Simulation summary

Zn<sub>i</sub> in hexagonal CdSe was studied in r2SCAN+rVV10 with HSE06 band edges (remark: a further charge may be stable; a lower state may be missing), where its lowest stable charge state equals 0.00 e.

W<sub>Hf</sub> in ordered Hf<sub>0.5</sub>Zr<sub>0.5</sub>O<sub>2</sub> (No. 2) (alloy with an ordered atomic arrangement) was studied in r2SCAN with HSE06 band edges (remark: a charge may not be stable; the carriers may be the host's own), where its lowest stable charge state equals -2 e.

Within DD-RSH-CAM, Nb<sub>Si</sub> in α-quartz SiO<sub>2</sub> (No. 154) (remark: a charge may not be stable; this method missed its lab check) is found to have a lowest stable charge state of -3 e.

Interstitial B in In3AlAs4 (P-43m) (an ordered alloy) was studied in DD-RSH-CAM (remark: a lower state may be missing; this method missed its lab check), where its lowest stable charge state equals 0.00 e.

Within DD-RSH-CAM, Fe<sub>Ge</sub> in Ge (remark: a further charge may be stable; a charge may not be stable; this method missed its lab check) is found to have a lowest stable charge state of -2 e.

Ti<sub>i</sub> in MgO was studied in DD-RSH-CAM (remark: a lower state may be missing; a further charge may be stable; this method missed its lab check), where its lowest stable charge state equals 0.00 e.

Within HSE, F<sub>i</sub> in monoclinic ZrO<sub>2</sub> (No. 14) (remark: a lower state may be missing; this method missed its lab check) is found to have a lowest stable charge state of -1 e.

Co<sub>Ti</sub> in tetragonal perovskite BaTiO<sub>3</sub> was studied in DD-RSH-CAM (remark: the perfect host is probably unstable at 0 K; a further charge may be stable; this method missed its lab check), where its lowest stable charge state equals -3 e.

Cr<sub>B</sub> in cubic BAs (No. 216) was studied in r2SCAN with HSE06 band edges (remark: a further charge may be stable; a charge may not be stable; this method missed its lab check), where its lowest stable charge state equals -2 e.

Within r2SCAN+rVV10 with HSE06 band edges, Ni<sub>W</sub> in 2H-WS<sub>2</sub> (remark: a charge may not be stable; a lower state may be missing; this method missed its lab check) is found to have a lowest stable charge state of -2 e.

W<sub>B</sub> in h-BN was studied in r2SCAN+rVV10 with HSE06 band edges (remark: a charge may not be stable), where its lowest stable charge state equals -2 e.

Within HSE, Cd on Cu's site in Cu2O (Pn-3m) (remark: a charge may not be stable; this method missed its lab check) is found to have a lowest stable charge state of -1 e.